Computed values

LiLaSiS₄ (I-4, tetragonal) was studied in r2SCAN+rVV10, where its volume equals 21.6 Å³/atom.
Within r2SCAN, fluorite-type ScH₂ is found to have a pressure coefficient dν/dP of the highest optical mode at Γ of 11.67 cm⁻¹ per GPa, a Grüneisen parameter γ of the highest Γ-point mode of 0.96, a dω/dP of the highest Raman-active mode of 11.67 cm⁻¹ per GPa, a smallest zone-centre mode Grüneisen parameter γi (ω > 50 cm⁻¹) of 0.96, a hydrostatic bulk modulus of 101 GPa and a frequency of the highest optical mode at q = 0 neglecting LO–TO splitting of 1231 cm^-1.
Within r2SCAN, PaSb (R-3m, rhombohedral) is found to have a calculated density of 9.72 g/cc, an energy relative to competing phases of 8 meV/atom, a cohesive energy Ec of 5.07 eV per atom and a N(EF) of 0.23 per eV per atom.
PtTeSe (P3m1, trigonal) was studied in r2SCAN+rVV10, where its volume equals 22.6 Å³/atom.
Within r2SCAN, HfCu₂Zn (Fm-3m, cubic) is found to have a calculated density of 10.76 g/cc, an energy relative to competing phases of -2 meV/atom, a cohesive energy Ec of 4.12 eV per atom and a N(EF) of 0.31 per eV per atom.
Zr₂Al₄C₅ (R-3m, rhombohedral) was studied in r2SCAN, where its net spin moment equals 0.00 μB/atom.
Hf₂S₃ (C2/m, monoclinic) was studied in r2SCAN, where its α_sol (flat surface) equals 51 %, its −Re(ε)/Im(ε) at a wavelength of 633 nm equals 0.77, its reflectance (633 nm) equals 53 %, its light transmittance τv of a layer of thickness 10 nm under daylight illumination equals 66 %, its polarization contrast in reflectance at 633 nm equals 26 points and its ⟨ε2^inter⟩ (λ = 800–2500 nm) equals 12.5.
Within HSE06, KBiOSe (P4/nmm, tetragonal) is found to have a computed direct band gap of 1.31 eV, a calculated density of 5.76 g/cc and an energy relative to competing phases of 114 meV/atom.
Within HSE06, Tl₂BaTe₄ (I422, tetragonal) is found to have a computed bandgap energy of 0.13 eV.
NaPt₃Cd₂H (P4/mmm, tetragonal) was studied in r2SCAN, where its calculated density equals 13.25 g/cc, its energy relative to competing phases equals 149 meV/atom, its cohesive energy Ec equals 3.50 eV per atom and its N(EF) equals 0.22 per eV per atom.
Within r2SCAN, CsRuHgAs (Pmmn, orthorhombic) is found to have a net spin moment of 0.00 μB/atom.
Within r2SCAN, NaDyTi2O6 (Pmc21) is found to have a low-frequency dielectric constant of 52.4.
LiB₂C₂ (Pmm2, orthorhombic) was studied in r2SCAN, where its enthalpy of formation equals -0.08 eV per atom.
Sr₄Zr₃(CN₂)₁₀ (P222₁, orthorhombic) was studied in r2SCAN, where its calculated density equals 2.80 g/cc, its energy relative to competing phases equals 21 meV/atom and its cohesive energy Ec equals 6.07 eV per atom.
NaNbB₄ (P6/mmm, hexagonal) was studied in r2SCAN, where its volume equals 10.3 Å³/atom.
Within phonons alone in PBEsol, at 300 K, Lu₂AsBr₂ (P-3m1, trigonal) is found to have an electron mean free path at room temperature of 9.9 nm.